Computed values

Formula	Space group	Functional	Remark	Enthalpy of formation [eV per atom]
Cr1 Pt3 S8	C2/m	BEEF-vdW	doubtful: it includes the strain energy of another functional's geometry	-0.38
Co1 Fe1 Ge1 Re1	F-43m	r2SCAN+rVV10	-	0.20
InGa3Al4N2Sb6	Cm	r²SCAN	-	-0.06
Sr4Cd5La	P4/mmm	optB88-vdW	doubtful: it includes the strain energy of another functional's geometry	-0.40
Be2 Hg2 Mg1 Se5	I-4m2	AM05	doubtful: it includes the strain energy of another functional's geometry	-0.57
As3 Ga2 In3 Sb2	I-4m2	r2SCAN+D3(BJ)	doubtful: it includes the strain energy of another functional's geometry	-0.28
Nb1 Se8 Sn1 Ta2	Pmm2	rev-vdW-DF2	-	-0.59
Al1 Ga3 O8 Zn2	R-3m	GGA-PBEsol	-	-2.09
Ca1 H1 Mg1 P1	R-3m	AM05	doubtful: it includes the strain energy of another functional's geometry	-0.79
Mg1 Mn2 Rh3	P4/mmm	GGA-PBEsol	-	-0.21
HfTiSi2C4	P3m1	RPA@r2SCAN	-	-0.14
Hf2 La2 O9 Si1	C2/m	SevenNet-l3i5+D3(BJ) (machine-learned potential)	-	-3.46
Ag1 Cd1 Li1 S4 Si1	I-4	MACE-MPA-0 (machine-learned potential)	-	-0.72
Ba2 O9 Sc1 Sr1 Ti2	P-3m1	GGA-PBEsol	-	-3.15
Ba1 Pt1 Zn3	Pm-3m	GGA-PBEsol	-	-0.40
Al1 Eu1 In2 Mn1	P4/mmm	rMS-RPBEl	doubtful	-0.11
Co1 In1 Mn2	F-43m	MS-PBEl	doubtful: it includes the strain energy of another functional's geometry	-0.01
BiSbO4	Cmc21	MACE-MPA-0+D3(BJ) (machine-learned potential)	-	-1.62
As1 O6 Pt1 Tl1	P312	vdW-DF2	doubtful: it includes the strain energy of another functional's geometry	-0.74
Ag1 Ni1 Rh1 W1	P4mm	HSE	doubtful: it includes the strain energy of another functional's geometry	0.42
FeGa2	Fddd	GGA-PBEsol	-	-0.17
Cd1 S1 Zr3	Cmcm	GGA-PBEsol	-	-0.79
Ca3NiN3	Cmcm	r²SCAN	doubtful: it includes the strain energy of another functional's geometry	-0.74
Cs1 F1 Mn4 O5	P-4m2	PBE+U	-	-1.83
PoBiBr	P3m1	RPA@r2SCAN	-	-0.54
Cu2 Ni1	Cmcm	AM05	-	0.02
Cu2 In1 Zr5	I4/mmm	PET-OMat-S (machine-learned potential)	-	-0.18
Ga1 Lu1 Sn2	P4/nmm	WC	-	-0.39
KSn2As2	R-3m	PET-MAD-S 1.6 (machine-learned potential)	-	-0.35
SrAuAl2Ge	I4mm	PET-OMAD-S (machine-learned potential)	-	-0.61
Ba3 O5 Zn2	Immm	r²SCAN	-	-2.26
Au2 Pt3 Ti1	Cmmm	r2SCAN+SOC	-	-0.49